formula & symmetry & system & functional & EA [eV] \\
\hline
CdI2-type germanium diiodide & - & (10$\bar{1}$0)-oriented surface, top layer I, then Ge, from the bulk band edges & r²SCAN+rVV10 & 3.75 \\
beta-berlinite (aluminum phosphate) & - & (10$\bar{1}$0)-oriented surface, top layer a half-occupied layer of AlP, then 2 O, from the bulk band edges & r²SCAN & 2.05 \\
monoclinic Sr$_{2}$ZnBiN & P2$_{1}$/m & (10$\bar{1}$)-oriented surface, top layer Bi, then Sr, from the bulk band edges & r²SCAN+rVV10 & 3.02 \\
monoclinic Rb$_{4}$Fe$_{2}$O$_{5}$ & C2/c & (010)-oriented surface, top layer Rb, then Rb and 2 O, from the bulk band edges & HSE06 & -0.32 \\
γ-tellurium dioxide & P2$_{1}$2$_{1}$2$_{1}$ & (001)-oriented surface, top layer O, then Te, from the bulk band edges & r²SCAN & 2.21 \\
tetragonal Ba$_{7}$SrTi$_{8}$O$_{24}$ & I4mm & (100)-oriented surface, top layer Ba$_{7}$SrO$_{8}$, then Ti$_{8}$O$_{16}$, from the bulk band edges & r²SCAN & 0.79 \\
alpha-cobalt metavanadate & C2/m & (010)-oriented surface, top layer a half-occupied layer of CoV$_{2}$O$_{6}$, then CoV$_{2}$O$_{6}$, from the bulk band edges & HSE06 & 4.76 \\
half-Heusler HfRhSb & F$\bar{4}$3m & (111)-oriented surface, top layer Hf, then Rh, from the bulk band edges & HSE06 & 2.53 \\
monoclinic Sr$_{6}$Se$_{5}$S & C2/m & (10$\bar{1}$)-oriented surface, top layer Sr$_{6}$Se$_{5}$S, then Sr$_{6}$Se$_{5}$S, from the bulk band edges & r²SCAN+rVV10 & 2.17 \\
triclinic copper(II) hexafluorozirconate & P$\bar{1}$ & (100)-oriented surface, top layer a half-occupied layer of Cu, then F, from the bulk band edges & r²SCAN & 6.85 \\
pyrite-type OsS2 & Pa-3 & (110) surface, ending in S over Os2S2, from the bulk band edges & HSE06 & 5.07 \\
monoclinic Cs$_{2}$GeSe$_{3}$ & C2/m & (001)-oriented surface, top layer Se, then Cs, from the bulk band edges & HSE06 & 2.53 \\